First-principles data

| crystal | case | theory | remark | energy change on dopant segregation from the middle of the slab (negative if energetically preferred) [eV per N] |
|---|---|---|---|---|
| a free-standing (010) film of 6 cation layers cut from polar orthorhombic (Pca21) Hf0.5Zr0.5O2 | polar axis c, Hf and Zr in alternate planes, 2×1 cell, bare, doped with 2 N for O and 1 O vacancy per 53 Å² cell, dopants in the outermost cation layer | r2SCAN+rVV10 | this method missed its lab check; the doped film is only metastable with the dopants in the middle; includes a rearrangement of a face with the dopants in the middle | -0.134 |